Calculated properties

WC gives Sc4CuAg3 (space group Im-3m) (remark: doubtful: it includes the strain energy of another functional's geometry) an energy of mixing from ScAg and ScCu in the Pm-3m structure of 18.68 meV/atom.

r2SCAN gives BaCa2Sb2 (space group P-3m1) a volume of 39.2 Å³ per atom.

HISS gives orthorhombic ordered Mg₀.₅Hg₀.₅S (space group Pmn2₁) (in the unit cell of MgHgSe₂) a calculated band gap of 3.00 eV.

PET-MAD-S 1.6 (machine-learned potential) gives monoclinic Ag₂Au₂Se₄Th (space group C2/m) (remark: without LO-TO splitting) a highest zone-center phonon of 186 cm⁻¹.

HISS gives rhombohedral AgCuF₆ (space group R3̄) (+1.2% equibiaxial strain in (112̄0)) a calculated band gap of 3.48 eV.

WC predicts that cubic Ba₂HfO₆Pt (space group Fm3̄m) (remark: doubtful: it includes the strain energy of another functional's geometry) has a formation energy of -2.51 eV per atom.

r2SCAN predicts that trigonal ordered Be₂ZnS₁.₅Se₁.₅ (space group P3m1) has a density of 3.937 g/cm³, a mean distance to the nearest neighbour of 2.200 Å, a lattice constant a of 3.660 Å, a lattice constant c of 18.18 Å and a mean distance from the Be site to its 4 nearest neighbours of 2.213 Å.

HSE06 gives Zn4InGaO7 (space group P63/mmc) (+2.4% biaxial strain in the (0001) plane) a calculated smallest direct gap of 2.721 eV.

DD-RSH-CAM predicts that InGaAl2N4 (space group R-3m) has a calculated band gap of 3.91 eV.

r2SCAN predicts that orthorhombic ordered Ga₀.₄Al₀.₆N (space group Imm2) (under 20 GPa pressure) (remark: without LO-TO splitting) has a highest zone-center phonon of 866 cm⁻¹.

PET-OMAD-S (machine-learned potential) gives K3TaS2Se2 (space group Fmm2) a lowest optical phonon at the zone centre (negative if imaginary) of 51.52 cm⁻¹.

r2SCAN predicts that Cd5In2S8 (space group I-4m2) has a volume of 25.7 Å³ per atom.

r2SCAN predicts that monoclinic Br₆HgPdTl₂ (space group C2/m) has a mean distance from the Br site to its first shell of neighbours of 2.457 Å.

vdW-DF-cx predicts that Mg4IrCu (space group I422) has a lowest optical phonon at the zone centre (negative if imaginary) of 112.5 cm⁻¹.

r2SCAN gives trigonal Bi₂Mg₂Sr (space group P3̄m1) a calculated smallest direct gap of 1.094 eV.

PET-OMAD-S (machine-learned potential) predicts that tetragonal GaSc₂Zn (space group P4/mmm) (remark: without LO-TO splitting) has a highest zone-center phonon of 274 cm⁻¹.

N12 predicts that cubic AgAsF₆Rb₂ (space group Fm3̄m) (in the unit cell of Rb₂NaAsF₆) has a lowest optical phonon at the zone centre (negative if imaginary) of -65.94 cm⁻¹, a mean electronic relative permittivity of 2.899, a long-wavelength refractive index (mean over directions) of 1.703 and a birefringence (extraordinary less ordinary index) of 0.000.

LDA (VWN) predicts that Pb2SnI6 (space group C2/m) has a hole mass (harmonic mean over directions) of 1.264 m_e.

PBEsol predicts that MgLa3Y2 (space group P4/mmm) (-0.75% uniaxial strain along [110]) has a lowest optical phonon at the zone centre (negative if imaginary) of 50.00 cm⁻¹.

PET-OMat-S (machine-learned potential) predicts that orthorhombic ordered SrS₀.₂₅Se₀.₇₅ (space group Cmmm) has a lowest optical phonon at the zone centre (negative if imaginary) of 69.98 cm⁻¹.

r2SCAN predicts that orthorhombic Al₂InMg₃Y₆ (space group Immm) has a density of 4.205 g/cm³, a mean distance to the nearest neighbour of 3.186 Å, a lattice constant a of 5.241 Å, a lattice constant b of 7.428 Å, a lattice constant c of 15.73 Å and a mean distance from Al to its 8 nearest neighbours of 3.190 Å.

HISS predicts that RhP (space group P63/mmc) has a volume of 14.0 Å³ per atom.

LDA predicts that monoclinic Mg₂C₃ (magnesium sesquicarbide) (space group C2/m) (under uniaxial strain of +3.6% in the [001] direction, other dimensions fixed) has a lowest optical phonon at the zone centre (negative if imaginary) of 233.0 cm⁻¹.

SevenNet-0 (machine-learned potential) predicts that Ga2NAs (space group P3m1) (+0.5% biaxial strain in the (11-20) plane) has a volume of 17.9 Å³ per atom.